{"compound": "orthorhombic CaMgO2", "space_group": "Pmmn", "method": "r2SCAN meta-GGA", "incompressibility [GPa]": 136}
{"compound": "monoclinic Ac3AuO6", "space_group": "P2/m", "method": "HSE06 hybrid DFT", "computed E_g (direct) [eV]": 3.35, "bandgap calculated with spin–orbit coupling (SOC) [eV]": 3.28, "computed lowest direct energy gap with spin–orbit effects [eV]": 3.30}
{"compound": "CsCrUO6(OH)·H2O", "space_group": "P21/c", "method": "r2SCAN shifted to the HSE06 gap", "principal index of refraction at λ = 589 nm with vibration direction 21° from c": 1.88, "index of refraction at 589 nm along a principal axis tilted 43° from a": 1.89, "refractive index n_b at 589 nm": 1.89}
{"compound": "Y2FeIrO7", "space_group": "Imma", "method": "r2SCAN+U", "single-crystal elastic constant C44 [GPa]": 74.5, "single-crystal elastic constant C55 [GPa]": 69.7, "single-crystal elastic constant C66 [GPa]": 99.0}
{"compound": "monoclinic Ba6TeSe3S2", "space_group": "C2/m", "method": "r2SCAN+rVV10", "average QTAIM charge of Ba [e]": 1.44, "average QTAIM charge of Te [e]": -1.37, "average QTAIM charge of Se [e]": -1.44, "average QTAIM charge of S [e]": -1.48}
{"compound": "trigonal Zr2MnZn6", "space_group": "P-3m1", "method": "r2SCAN meta-GGA", "n(Zr 4d) per atom summed over filled states": 3.6, "occupied Zr 4d band center relative to the Fermi level [eV]": -1.59, "n(Mn 3d) per atom summed over filled states": 5.7, "occupied Mn 3d band center relative to the Fermi level [eV]": -2.80, "n(Zn 3d) per atom summed over filled states": 9.9, "occupied Zn 3d band center relative to the Fermi level [eV]": -7.40}
{"compound": "monoclinic Mg4Ir2In5", "space_group": "P2/m", "method": "r2SCAN meta-GGA", "average QTAIM charge of Mg [e]": 1.57, "average QTAIM charge of Ir [e]": -2.16, "average QTAIM charge of In [e]": -0.39}
{"compound": "trigonal Sr3Fe2ScO9", "space_group": "P-3m1", "method": "r2SCAN+U", "local magnetic moment on Fe [μB]": 3.17}
{"compound": "tetragonal Sc4AgIn3", "space_group": "P4/mmm", "method": "r2SCAN meta-GGA", "volume-normalised absorption cross-section of a small spherical particle in water over 400–700 nm [μm²/μm³]": 17, "volume-normalised absorption cross-section of a small spherical particle in water over 700–1350 nm [μm²/μm³]": 6.1}
{"compound": "orthorhombic Zr3Co2In7", "space_group": "Cmmm", "method": "r2SCAN meta-GGA", "formation enthalpy [eV/atom]": -0.20}
{"compound": "monoclinic Ag2Hg7P8Br6", "space_group": "C2/m", "method": "r2SCAN meta-GGA", "single-crystal elastic constant C11 [GPa]": 73.5, "single-crystal elastic constant C12 [GPa]": 29.1, "single-crystal elastic constant C13 [GPa]": 43.0, "single-crystal elastic constant C22 [GPa]": 86.6, "single-crystal elastic constant C23 [GPa]": 49.6, "single-crystal elastic constant C33 [GPa]": 70.0}
{"compound": "tetragonal CaLa4S5", "space_group": "I4/m", "method": "r2SCAN+rVV10", "spectral reflectance R(λ) at 450 nm [%]": 15, "spectral reflectance R(λ) at 550 nm [%]": 13, "spectral reflectance R(λ) at 633 nm [%]": 48, "spectral reflectance R(λ) at 650 nm [%]": 55}
{"compound": "rhombohedral SrCeP2", "space_group": "R-3m", "method": "r2SCAN+rVV10", "volume per atom [Å^3/atom]": 26.5}
{"compound": "orthorhombic Ca2Zn2Sn", "space_group": "Immm", "method": "r2SCAN meta-GGA", "Fermi-level density of states [per eV per atom]": 0.36}
{"compound": "monoclinic Cs3Bi2", "space_group": "C2/c", "method": "r2SCAN+rVV10", "incompressibility [GPa]": 12}
{"compound": "Y2RhZn", "space_group": "P4/mmm", "method": "r2SCAN meta-GGA", "lightness (L*)": 72, "a* (CIELAB colour)": 5, "b* value": 0.00, "CIE 1976 a,b chroma": 5}
{"compound": "triclinic CoMn(PO4)2", "space_group": "P1", "method": "r2SCAN+U", "energy above the hull (EAH) [meV per atom]": 34, "ρ [g cm⁻³]": 3.60}
{"compound": "monoclinic KSr2NpBr8", "space_group": "P2/m", "method": "r2SCAN+U", "net spin moment [μB per atom]": 0.33}
{"compound": "Sn5O(PO4)6", "space_group": "R-3", "method": "HSE06 hybrid DFT", "computed VBM–CBM gap [eV]": 4.71}
{"compound": "orthorhombic Y2Au3Al5", "space_group": "Ibam", "method": "r2SCAN meta-GGA", "lightness (L*)": 74, "a* (CIELAB colour)": 2, "b* value": -1, "CIE 1976 a,b chroma": 2}
{"compound": "orthorhombic Sr3Rh4Ge4", "space_group": "Immm", "method": "r2SCAN meta-GGA", "volume per atom [Å^3/atom]": 21.0}
{"compound": "tetragonal La5Bi4Sb", "space_group": "I4/m", "method": "r2SCAN+rVV10", "spectral reflectance R(λ) at 450 nm [%]": 39, "spectral reflectance R(λ) at 550 nm [%]": 38, "spectral reflectance R(λ) at 633 nm [%]": 36, "spectral reflectance R(λ) at 650 nm [%]": 36}
{"compound": "SrCaNiZn", "space_group": "R3m", "method": "r2SCAN+rVV10", "Fermi-level density of states [per eV per atom]": 0.59}
{"compound": "ScZnInGa", "space_group": "Pmmm", "method": "r2SCAN meta-GGA", "lightness (L*)": 86, "a* (CIELAB colour)": -1, "b* value": 3, "CIE 1976 a,b chroma": 3}